Computed values

r2SCAN+rVV10 run on LiTlAgInS4 (space group I-4), neutral Ag vacancy finished: change in net magnetic moment per vacancy = 0.00 μ_B
r²SCAN run on Rb₂Pd₃Se₄ (space group Fmmm, No. 69), neutral Se vacancy finished: change in net magnetic moment per vacancy = 0.00 μ_B
r2SCAN+U run on sigma-Ni₂P₂O₇, neutral Ni vacancy finished: change in net magnetic moment per vacancy = 1.97 μ_B
r²SCAN run on Li2Zn2S3 (space group P42/nmc), neutral Zn vacancy finished: change in net magnetic moment per vacancy = 1.64 μ_B
r²SCAN run on Lu₃HfV₄O₁₂ (space group P2₁/m, No. 11), neutral O vacancy finished: change in net magnetic moment per vacancy = 0.00 μ_B
r²SCAN run on NdOsSi₃ (space group I4mm, No. 107), neutral Nd vacancy (remark: 4f moments left out) finished: change in net magnetic moment per vacancy = 0.00 μ_B
r2SCAN+rVV10 run on Li₂CdSnTe₄ (space group I4̄2m, No. 121), neutral Cd vacancy finished: change in net magnetic moment per vacancy = 0.00 μ_B
r2SCAN+rVV10 run on SbSF (space group Pna2₁, No. 33), neutral Sb vacancy finished: change in net magnetic moment per vacancy = 0.00 μ_B
r²SCAN run on Pb₃CuRu₄O₁₄ (space group R3̄m, No. 166), neutral O vacancy finished: change in net magnetic moment per vacancy = 0.31 μ_B
r²SCAN run on Lu₂AgZn (space group Fm3̄m, No. 225), neutral Zn vacancy finished: change in net magnetic moment per vacancy = 0.00 μ_B
r2SCAN+rVV10 run on Ba6Cd2As2S5 (space group R-3m), neutral S vacancy finished: change in net magnetic moment per vacancy = 0.97 μ_B
PBEsol run on KSr₃Ir₂Ta₂O₁₂ (space group P4₂/n, No. 86), neutral O vacancy finished: change in net magnetic moment per vacancy = 0.58 μ_B
r²SCAN run on LiCr₂N₃ (space group P3̄m1, No. 164), neutral N vacancy finished: change in net magnetic moment per vacancy = 0.73 μ_B
r2SCAN+rVV10 run on NaBa2BiTe (space group P4/nmm), neutral Te vacancy finished: change in net magnetic moment per vacancy = 0.00 μ_B
r2SCAN+rVV10 run on In₂Ga₃Sb₃As₂ (space group Imm2, No. 44), neutral In vacancy finished: change in net magnetic moment per vacancy = 0.00 μ_B
r²SCAN run on BeAl₂SiN₄ (space group Pmn2₁, No. 31), neutral N vacancy finished: change in net magnetic moment per vacancy = 1 μ_B
r²SCAN run on ZnSc₂Se₄ (space group P6₃mc, No. 186), neutral Se vacancy finished: change in net magnetic moment per vacancy = 0.00 μ_B
r2SCAN+U run on VSiO₃ (space group C2/c, No. 15), neutral vanadium vacancy finished: change in net magnetic moment per vacancy = 1 μ_B
r²SCAN run on TiNb7N12 (space group Pmm2), neutral N vacancy finished: change in net magnetic moment per vacancy = 0.00 μ_B
r²SCAN run on HfAl8C7 (space group R3m), neutral Al vacancy finished: change in net magnetic moment per vacancy = 0.00 μ_B
r2SCAN+rVV10 run on Cu2Ga2Te3S (space group C2), neutral Te vacancy finished: change in net magnetic moment per vacancy = 0.00 μ_B
r²SCAN run on ZrGeO4 (space group I41/a), neutral Ge vacancy finished: change in net magnetic moment per vacancy = 0.00 μ_B
r2SCAN+rVV10 run on La₂IrSi₃ (space group Fddd, No. 70), neutral La vacancy finished: change in net magnetic moment per vacancy = 0.00 μ_B
r²SCAN run on NaSr₃SiS₃ (space group Pban, No. 50), neutral S vacancy finished: change in net magnetic moment per vacancy = 0.00 μ_B
r²SCAN run on ScZr₄Ir₂Cu₃Sn₅ (space group C2, No. 5), neutral Cu vacancy finished: change in net magnetic moment per vacancy = 0.00 μ_B
r²SCAN run on CeFeGe₂ (space group Immm, No. 71), neutral Fe vacancy finished: change in net magnetic moment per vacancy = 0.36 μ_B
r2SCAN+rVV10 run on BaHgO₂ (space group P6₃/mcm, No. 193), neutral Hg vacancy finished: change in net magnetic moment per vacancy = 0.00 μ_B
r2SCAN+rVV10 run on LiIn4Al3As6Te2 (space group P-4m2), neutral Te vacancy finished: change in net magnetic moment per vacancy = 0.00 μ_B
r²SCAN run on SrY₂Ge₄O₁₂ (space group P4/nbm, No. 125), neutral Sr vacancy finished: change in net magnetic moment per vacancy = 2 μ_B
r²SCAN run on wollastonite-1A (CaSiO₃), neutral O vacancy finished: change in net magnetic moment per vacancy = 0.00 μ_B
r2SCAN+rVV10 run on Al₃SbTe₃ (space group R3m, No. 160), neutral Al vacancy finished: change in net magnetic moment per vacancy = 0.00 μ_B
r²SCAN run on NaCaLa₄Pt₆As₆ (space group R3̄, No. 148), neutral La vacancy finished: change in net magnetic moment per vacancy = 0.00 μ_B